Computed values

1. Ni2TeI (space group P4mm, #99): r2SCAN meta-GGA (remark: the magnetic order is undecided) magnetic moment per atom 0.00 Bohr magnetons per atom
2. Ge3SeS5 (space group Cc): HSEsol magnetic moment per atom 0.00 Bohr magnetons per atom
3. AlZnCuS3 (space group C2221, #20): r2SCAN meta-GGA magnetic moment per atom 0.00 Bohr magnetons per atom
4. Rh5Be4Ge (space group P4/nmm): r2SCAN meta-GGA magnetic moment per atom 0.00 Bohr magnetons per atom
5. In2TeSe2 (space group I41md, #109): r2SCAN+rVV10 magnetic moment per atom 0.00 Bohr magnetons per atom
6. Co4Sb2O7 (space group R3m, #160): r2SCAN+U magnetic moment per atom 0.00 Bohr magnetons per atom
7. Mn2CuCl6 (space group C2/m, #12): r2SCAN+U magnetic moment per atom 1.00 Bohr magnetons per atom
8. Ni3Ca2S2 (space group R-3m, #166): r2SCAN meta-GGA magnetic moment per atom 0.00 Bohr magnetons per atom
9. FeCaNaH6 (space group F-43m, #216): r2SCAN meta-GGA magnetic moment per atom 0.00 Bohr magnetons per atom
10. Ga2Ni3LiO8 (space group R-3m, #166): r2SCAN meta-GGA magnetic moment per atom 0.21 Bohr magnetons per atom
11. PdNa2Te (space group P-3m1, #164): r2SCAN+rVV10 magnetic moment per atom 0.00 Bohr magnetons per atom
12. AuCu3-type Sn3Th (space group Pm-3m, #221): r2SCAN meta-GGA magnetic moment per atom 0.00 Bohr magnetons per atom
13. TcMnPb2O6 (space group P63mc, #186): r2SCAN+rVV10 magnetic moment per atom 0.00 Bohr magnetons per atom
14. CuLi2F4 (space group P21/c, #14): r2SCAN meta-GGA (remark: the magnetic order is undecided) magnetic moment per atom 0.00 Bohr magnetons per atom
15. AuGa2O4H (space group R-3m): r2SCAN meta-GGA magnetic moment per atom 0.00 Bohr magnetons per atom
16. AuAgF9 (space group P1, #1): DFT (PBE) magnetic moment per atom 0.00 Bohr magnetons per atom
17. common salt (space group Cmmm, #65): r2SCAN meta-GGA magnetic moment per atom 0.00 Bohr magnetons per atom
18. Tm2BaO4 (space group P21/m, #11): DFT (PBE) (remark: 4f moments left out) magnetic moment per atom 0.00 Bohr magnetons per atom
19. AlLuF6 (space group P312, #149): r2SCAN meta-GGA magnetic moment per atom 0.00 Bohr magnetons per atom
20. magnesium carbonate (space group Pnma, #62): DFT (PBE) magnetic moment per atom 0.00 Bohr magnetons per atom
21. NbNI (space group P4/nmm, #129): r2SCAN+D4 magnetic moment per atom 0.00 Bohr magnetons per atom
22. palladium difluoride (space group Pa-3, #205): r2SCAN meta-GGA magnetic moment per atom 0.00 Bohr magnetons per atom
23. La3Li3Sb4 (space group R-3m, #166): r2SCAN meta-GGA magnetic moment per atom 0.00 Bohr magnetons per atom
24. indium triiodide (space group P21/c, #14): r2SCAN+rVV10 magnetic moment per atom 0.00 Bohr magnetons per atom
25. Lu10O23Se4 (space group C2/c, #15): HSE06 hybrid DFT magnetic moment per atom 0.00 Bohr magnetons per atom
26. IrHfSe4 (space group P2/m, #10): r2SCAN meta-GGA magnetic moment per atom 0.00 Bohr magnetons per atom
27. lithium metaborate (space group C222, #21): HSE06 hybrid DFT magnetic moment per atom 0.00 Bohr magnetons per atom
28. Os5V3Si (space group P-6, #174): r2SCAN meta-GGA magnetic moment per atom 0.08 Bohr magnetons per atom
29. ZnGd2S4 (space group P21, #4): DFT (PBE) magnetic moment per atom 0.00 Bohr magnetons per atom
30. Mn2NH2 (space group C2/m): r2SCAN meta-GGA magnetic moment per atom 0.00 Bohr magnetons per atom
31. NaAs (space group P212121): r2SCAN meta-GGA magnetic moment per atom 0.00 Bohr magnetons per atom
32. Co2MgSc2 (space group P4/mbm, #127): DFT (PBE) magnetic moment per atom 0.00 Bohr magnetons per atom